## TaSi5Mo2Ru4 (No. 139)
PET-OMAD-S (machine-learned potential) results
remark: without LO-TO splitting
highest phonon wavenumber at q = 0 (without LO–TO splitting): 397 cm^-1

## Li2KPS4 (No. 121)
SevenNet-0 (machine-learned potential) results
lowest zone-center optical phonon frequency (negative if imaginary): 72.32 cm^-1

## RbCdClBr2 (P21/m)
LDA results
remark: doubtful
hole eff. mass (directional harmonic avg.): 2.721 m₀

## Y3Pd2Zn (P4/mmm)
SG4 results
density of electronic states g(E) within roughly 0.2 eV on either side of the Fermi level: 0.654 states/eV per atom